Comparing methods with experiment: density

GdCo3 (R-3m). Calculations give 9.33 g/cm³ with DFT-r2SCAN. Measurements give 9.26 g/cm³.

WCl5 (C2/m). Calculations give 3.93 g/cm³ with r²SCAN+U+rVV10. Experiment gives 3.875 g/cm³ (298 K).

dimorphite (As4S3) (Pnma). Calculations give 3.28 g/cm³ with DFT-r2SCAN, 3.57 g/cm³ with r²SCAN+rVV10 and 3.49 g/cm³ with r²SCAN+D4. Experiment gives 3.6 g/cm³ (dimorphite, calculated from X-ray cell).

monoclinic Mg4Zn7. Calculations give 5.15 g/cm³ with DFT-r2SCAN. In the lab it is 4.8 g/cm³ (directly measured density).